Calculated properties

At the r2SCAN+D3(BJ) level, intermetallic HfZr3Au4Al4 (No. 44) (remark: doubtful: the cell and its end members may not have kept one structure) shows an E_mix (ref. ZrAuAl and HfAuAl, both P-6m2) of -5.802 meV per atom.